Computed values

clean Ru(0001), reaction Ti(NMe2)4 → Ti(NMe2)3* + NMe2* (Ti(NMe2)4 = tetrakis(dimethylamido)titanium) at a full inhibitor layer of butanethiol (bound by BuSH → C4H9S* + ½ H2; 5.7 per nm²), 1.57 nm² cell, gas at 10 Pa / transition-state theory on optB88-vdW//r²SCAN+rVV10 (remark: not checked against measurements; a surface atom is drawn up, over an unknown barrier; from a constrained structure, not a true saddle; the top may be a constrained point on the way into the layer; with estimated vibrations) / common logarithm of the forward reaction rate coefficient (per second, from the adsorbed state) at 250 °C: -60.7
amorphous HfO₂ surface bearing 6.7 OH groups per nm², reaction O-H* + RuCpEt(CO)2 → O-Ru(C5H5)(CO)2* + C2H6 (RuCpEt(CO)2 = dicarbonyl(cyclopentadienyl)(ethyl)ruthenium), 1.19 nm² cell, gas at 10 Pa / transition-state theory on HSE06-D3(BJ)//r²SCAN+rVV10 (remark: r2SCAN+rVV10 missed its lab check on sticking probabilities; one patch of a glass that a learned potential made; with estimated vibrations) / common logarithm of the forward reaction rate coefficient (per second, from the adsorbed state) at 250 °C: -4.5
amorphous Si₃N₄ film surface with NH₂ and NH site densities of 4.3 and 4.3 nm⁻², respectively, reaction [C11H19O2]* + Ru(EtCp)2 → EtCp* + [C11H19O2]Ru(EtCp) (Ru(EtCp)2 = bis(ethylcyclopentadienyl)ruthenium) at a full inhibitor layer of 2,2,6,6-tetramethyl-3,5-heptanedione (enol) (bound by Hthd + NH2* → C11H19O2* + NH3; 1.7 per nm²), 1.16 nm² cell, gas at 10 Pa / transition-state theory on rev-vdW-DF2//r²SCAN+rVV10 (remark: not checked against measurements; from a constrained structure, not a true saddle; its edge-sharing tetrahedra may be unusually reactive; one patch of a glass that a learned potential made; the slab has a lower form; with estimated vibrations) / common logarithm of the forward reaction rate coefficient (per second, from the adsorbed state) at 250 °C: -87.8
bare Si(100) in the p(2×2) buckled-dimer reconstruction, reaction Ge2H6 → GeH3* + GeH3*, 1.18 nm² cell, gas at 10 Pa / transition-state theory on rev-vdW-DF2//r²SCAN+rVV10 (remark: this method missed its lab check on sticking probabilities; a lower path may exist; with estimated vibrations) / common logarithm of the forward reaction rate coefficient (per second, from the adsorbed state) at 250 °C: 7.3
clean TiN(100), reaction Ru(chd)(CO)3 → RuC9H8O3* (in which its C bonds to the surface's N; Ru(chd)(CO)3 = tricarbonyl(1,3-cyclohexadiene)ruthenium), 1.16 nm² cell, gas at 10 Pa / transition-state theory on rev-vdW-DF2//r²SCAN+rVV10 (remark: this method missed its lab check on sticking probabilities; a structure isn't fully relaxed; with estimated vibrations) / common logarithm of the forward reaction rate coefficient (per second, from the adsorbed state) at 250 °C: 5.6
clean W(110), reaction HfCl4 → HfCl3* + Cl* at a full inhibitor layer of butylamine (bound by BuNH2 → C4H10N* + ½ H2; 6.1 per nm²), less one molecule per cell,, 1.48 nm² cell, gas at 10 Pa / transition-state theory on rev-vdW-DF2//r²SCAN+rVV10 (remark: not checked against measurements; from a constrained structure, not a true saddle; the inhibitors move aside, over an unknown barrier; the top may be a constrained point on the way into the layer; with estimated vibrations) / common logarithm of the forward reaction rate coefficient (per second, from the adsorbed state) at 250 °C: -9.4
amorphous Si2N2O with 1.7 NH2, 3.4 OH and 3.4 NH per nm², reaction N-H* + PH3 → N-PH2* + H2, 1.18 nm² cell, gas at 10 Pa / transition-state theory on ωB97M-V//r²SCAN+rVV10 (remark: r2SCAN+rVV10 missed its lab check on sticking probabilities; its edge-sharing tetrahedra may be unusually reactive; one patch of a glass that a learned potential made; the slab has a lower form) / common logarithm of the forward reaction rate coefficient (per second, from the adsorbed state) at 250 °C: -13.6
OH-terminated a-WO₃ (4.1 OH/nm²) as a model for tungsten native oxide, reaction Hf(NO3)4 → Hf(NO3)3* + NO3*, 1.46 nm² cell, gas at 10 Pa / transition-state theory on rev-vdW-DF2//r²SCAN+rVV10 (remark: this method missed its lab check on sticking probabilities; one patch of a glass that a learned potential made; the saddle covers only part of the step; with estimated vibrations) / common logarithm of the forward reaction rate coefficient (per second, from the adsorbed state) at 250 °C: 7.1
amorphous Al₂O₃ surface bearing 7.2 OH groups per nm², reaction O-H* + Mo(cht)(CO)3 → O-Mo(CO)3(cht·H)* (Mo(cht)(CO)3 = tricarbonyl(cycloheptatriene)molybdenum), 1.11 nm² cell, gas at 10 Pa / transition-state theory on ωB97M-V//r²SCAN+rVV10 (remark: r2SCAN+rVV10 missed its lab check on sticking probabilities; a lower path may exist; one patch of a glass that a learned potential made; the slab has a lower form; with estimated vibrations) / common logarithm of the forward reaction rate coefficient (per second, from the adsorbed state) at 250 °C: -1.7
amorphous MoO3 with 4.1 OH per nm² (a model of molybdenum's native oxide), reaction O-H* + Mo(cht)(CO)3 → O-Mo(CO)3(cht·H)* (Mo(cht)(CO)3 = tricarbonyl(cycloheptatriene)molybdenum), 1.46 nm² cell, gas at 10 Pa / transition-state theory on optB88-vdW//r²SCAN+rVV10 (remark: r2SCAN+rVV10 missed its lab check on sticking probabilities; an electron probably moves on adsorption; its electronic state is in doubt; one patch of a glass that a learned potential made; with estimated vibrations) / common logarithm of the forward reaction rate coefficient (per second, from the adsorbed state) at 250 °C: -7.5
amorphous SiO₂ surface bearing 4.1 OH groups per nm², reaction O-[C4H12NSi]* + MoOCl4 → O-MoCl4(O[C4H12NSi])* at a full inhibitor layer of bis(dimethylamino)dimethylsilane (bound by SiMe2(NMe2)2 + H* → SiC4H12N* + C2H7N; 2.1 per nm²), 1.45 nm² cell, gas at 10 Pa / transition-state theory on rev-vdW-DF2//r²SCAN+rVV10 (remark: not checked against measurements; its electronic state is in doubt; one patch of a glass that a learned potential made; the adsorbed precursor is ionized, so this holds only at about one per cell; the slab has a lower form; with estimated vibrations) / common logarithm of the forward reaction rate coefficient (per second, from the adsorbed state) at 400 °C: -4.9
4H-SiC(0001), with one H on each top Si atom, reaction Si-H* + SiMe3(NMe2) → Si-NMe2* + SiHMe3 (SiMe3(NMe2) = (dimethylamino)trimethylsilane), 0.98 nm² cell, gas at 10 Pa / transition-state theory on HSE06-D3(BJ)//r²SCAN+rVV10 (remark: r2SCAN+rVV10 missed its lab check on sticking probabilities; on the hexagonally stacked one of this polytype's two terraces; with estimated vibrations) / common logarithm of the forward reaction rate coefficient (per second, from the adsorbed state) at 250 °C: -21.9
clean Mo(110), reaction MoF6 → MoF4* + F* + F* (in which further bonds part too), 1.12 nm² cell, gas at 10 Pa / transition-state theory on rev-vdW-DF2//r²SCAN+rVV10 (remark: this method missed its lab check on sticking probabilities; with estimated vibrations) / common logarithm of the forward reaction rate coefficient (per second, from the adsorbed state) at 250 °C: 11.9
bare TiC(100), reaction BuSH → C4H9S* + H* (by C-H scission; BuSH = butanethiol), 1.21 nm² cell, gas at 10 Pa / transition-state theory on rev-vdW-DF2//r²SCAN+rVV10 (remark: this method missed its lab check on sticking probabilities; with estimated vibrations) / common logarithm of the forward reaction rate coefficient (per second, from the adsorbed state) at 250 °C: 2.3
clean Cu(111), reaction Si(nBu)(OH)3 → Si(nBu)(OH)2* + OH* (Si(nBu)(OH)3 = butyltrihydroxysilane), 0.88 nm² cell, gas at 10 Pa / transition-state theory on rev-vdW-DF2//r²SCAN+rVV10 (remark: this method missed its lab check on sticking probabilities; crowded by its periodic images; with estimated vibrations) / common logarithm of the forward reaction rate coefficient (per second, from the adsorbed state) at 250 °C: 0.3
bare Co(0001), reaction Ru(tmm)(CO)3 → Ru(tmm)(CO)2* + CO* (Ru(tmm)(CO)3 = tricarbonyl(trimethylenemethane)ruthenium) at a full inhibitor layer of (dimethylamino)trimethylsilane (bound by SiMe3(NMe2) → SiC5H14N* + ½ H2; 2.0 per nm²), less one molecule per cell,, 1.47 nm² cell, gas at 10 Pa / transition-state theory on optB88-vdW//r²SCAN+rVV10 (remark: not checked against measurements; from a constrained structure, not a true saddle; with estimated vibrations) / common logarithm of the forward reaction rate coefficient (per second, from the adsorbed state) at 250 °C: 10.1
amorphous InGaZnO₄ surface bearing 6.9 OH groups per nm², reaction BuSH → SBu* + H* (by S-H scission; BuSH = butanethiol), 1.16 nm² cell, gas at 10 Pa / transition-state theory on rev-vdW-DF2//r²SCAN+rVV10 (remark: this method missed its lab check on sticking probabilities; a lower path may exist; one patch of a glass that a learned potential made; the slab has a lower form; with estimated vibrations) / common logarithm of the forward reaction rate coefficient (per second, from the adsorbed state) at 250 °C: 8.7
amorphous TiO2 with 4.1 OH per nm², reaction Hf(OtBu)4 → Hf(OtBu)3* + OtBu* (Hf(OtBu)4 = tetrakis(tert-butoxo)hafnium), 1.46 nm² cell, gas at 10 Pa / transition-state theory on ωB97M-V//r²SCAN+rVV10 (remark: r2SCAN+rVV10 missed its lab check on sticking probabilities; crowded by its periodic images; one patch of a glass that a learned potential made) / common logarithm of the forward reaction rate coefficient (per second, from the adsorbed state) at 250 °C: 9.0
amorphous Ta₂O₅ surface bearing 4.7 OH groups per nm², reaction [C5H7O2]* + HfCl4 → Cl* + [C5H7O2]HfCl3* at a full inhibitor layer of acetylacetone (enol) (bound by Hacac + OH* → C5H7O2* + H2O; 3.1 per nm²), less one molecule per cell,, 1.27 nm² cell, gas at 10 Pa / transition-state theory on ωB97M-V//r²SCAN+rVV10 (remark: not checked against measurements; a higher saddle may lie on the way; from a constrained structure, not a true saddle; one patch of a glass that a learned potential made; the slab has a lower form; with estimated vibrations) / common logarithm of the forward reaction rate coefficient (per second, from the adsorbed state) at 250 °C: -3.1
Cu₂O(100) with a bridging OH density of 5.6 nm⁻², as a model of the native oxide on Cu, reaction MoOCl4 → MoOCl3* + Cl*, 1.43 nm² cell, gas at 10 Pa / transition-state theory on optB88-vdW//r²SCAN+rVV10 (remark: r2SCAN+rVV10 missed its lab check on sticking probabilities; a spin crossing wasn't calculated; an electron probably moves on adsorption) / common logarithm of the forward reaction rate coefficient (per second, from the adsorbed state) at 250 °C: 7.0
Si₀.₅Ge₀.₅(100)-(2×1):H (1 H per dimer atom), reaction Ge-H* + aniline → Ge-NHPh* + H2, 1.22 nm² cell, gas at 10 Pa / transition-state theory on rev-vdW-DF2//r²SCAN+rVV10 (remark: this method missed its lab check on sticking probabilities; from a constrained structure, not a true saddle; one random arrangement of the alloy; with estimated vibrations) / common logarithm of the forward reaction rate coefficient (per second, from the adsorbed state) at 250 °C: -6.4